We ran MACE-MPA-0 (machine-learned potential) on ordered BaAgCuSe1.5S0.5 (Cm) (remark: doubtful: the cell and its end members may not have kept one structure) and found that its energy of mixing from BaAgCuSe2 and BaAgCuS2 in the Cmme structure is 0.673 meV/atom.
When ordered BaAgCuSe0.5S1.5 (Cm) is calculated with HSE06 (remark: doubtful: the cell and its end members may not have kept one structure), the energy of mixing from BaAgCuSe2 and BaAgCuS2 in the Cmme structure is 2.648 meV/atom.